DFT results

At the TASK level, Ga2IClBr4 [P1] shows an electron effective mass m* of 1.18 m0.
At the PBEsol level, Cs2AuI [R3m] shows an electron effective mass m* of 0.39 m0.
According to PBEsol, Sr4SeS3 [Pm-3m] has an electron effective mass m* of 0.39 m0.
At the r²SCAN level, CsRbLi4Bi2 [Pmm2] shows an electron effective mass m* of 0.17 m0.
According to AK13, In3BP3Sb [Amm2] has an electron effective mass m* of 0.11 m0.
According to PBEsol, Ca3AsFBr2 [P4/mmm] has an electron effective mass m* of 0.38 m0.
According to PBEsol, SrSnF6 [Fm-3m] has an electron effective mass m* of 0.72 m0.
According to HLE16, Ba2In2O5 [I-42m] has an electron effective mass m* of 0.42 m0.
At the optPBE-vdW level, CeSn3O8 [Pm-3m] (remark: doubtful: the gap is so narrow that the bands may be inverted) shows an electron effective mass m* of 0.15 m0.
According to r2SCAN+D3(BJ)-ATM, MgZn5S4Se2 [P3m1] has an electron effective mass m* of 0.19 m0.
According to optB88-vdW, Fr2AgBiBr3Cl3 [Fmm2] has an electron effective mass m* of 0.33 m0.
At the PBEsol level, SnHfSi2O8 [Cmm2] shows an electron effective mass m* of 0.36 m0.
According to BEEF-vdW, Mg2AgAlSe4 [I-42m] has an electron effective mass m* of 0.18 m0.
At the r²SCAN level, CsK2YNb2O8 [P-3m1] shows an electron effective mass m* of 1.02 m0.
According to PBEsol, Cs2AsNO6 [Pmm2] has an electron effective mass m* of 0.83 m0.
At the PBEsol level, BeZn3Hg2S5Se [Cm] shows an electron effective mass m* of 0.12 m0.
At the PBEsol level, RbAgH3 [I4/mmm] shows an electron effective mass m* of 0.37 m0.
At the r²SCAN level, Cs4Mg2Cd2AsP3 [Fmm2] shows an electron effective mass m* of 0.27 m0.
According to r2SCAN+rVV10, Ti4Ni4In2SbP [I-4] has an electron effective mass m* of 0.58 m0.
At the PBEsol level, Ag2MgSnCl6 [R3] shows an electron effective mass m* of 0.89 m0.
According to r²SCAN, B4N3P [Cm] has an electron effective mass m* of 0.36 m0.
At the AM05 level, Pb2Cd3STe4 [R3m] shows an electron effective mass m* of 0.19 m0.
At the r²SCAN level, BeAg2PbS4 [I-4] shows an electron effective mass m* of 0.12 m0.
At the r²SCAN level, NaLaSeS [C2/m] (remark: doubtful) shows an electron effective mass m* of 0.63 m0.
At the r2SCAN+D3(BJ)-ATM level, Cs5AuBr4 [I4/mmm] shows an electron effective mass m* of 0.51 m0.
According to r2SCAN+rVV10, BSi2As [I-42d] (remark: doubtful: the gap is so narrow that the bands may be inverted) has an electron effective mass m* of 0.28 m0.
According to SG4, RbNaMg2As2 [P4mm] has an electron effective mass m* of 0.12 m0.
According to HISS, Hg5S4Te [I-4m2] has an electron effective mass m* of 0.04 m0.
According to r²SCAN, Zn4GeSe5 [I4] has an electron effective mass m* of 0.25 m0.
According to r²SCAN, SrCaAl4O8 [Pm] has an electron effective mass m* of 1.30 m0.
According to r2SCAN+D3(BJ), CaHOAt [C2/m] has an electron effective mass m* of 0.26 m0.
At the v2-sregTM level, LuInW2O8 [P-3m1] (remark: doubtful) shows an electron effective mass m* of 1.28 m0.